formula	case	functional	remark	quadrupole coupling C_Q of ⁶⁷Zn [MHz]	field-gradient asymmetry η
amorphous In-Zn oxide (In:Zn = 1:3)	Zn atom (neighbours O at 1.91, 1.99 and 2.07 Å; H at 1.62 Å; nearest metal Zn at 2.74 Å; 1.62 Å from the defect) at interstitial H (charge -1; as H on metal; nearest metals Zn at 1.6 Å, Zn at 1.7 Å, Zn at 2.0 Å, Zn at 2.6 Å and Zn at 3.4 Å)	HSE06 on r2SCAN geometries	such values missed their lab check; a learned potential made the glass; usually not the lowest form at this charge; the sign means little, as η is near 1	-19.7	0.99
amorphous InZnO_x (In/Zn = 1/5)	Zn atom (bonded to 4 O; 2.31 Å from the defect) at interstitial H (charge +1; as a hydroxyl; nearest metals Zn at 2.3 Å, Zn at 2.3 Å, Zn at 2.6 Å, Zn at 2.6 Å and Zn at 2.7 Å)	r²SCAN	such values missed their lab check; a learned potential made the glass; the sign means little, as η is near 1	13.2	0.96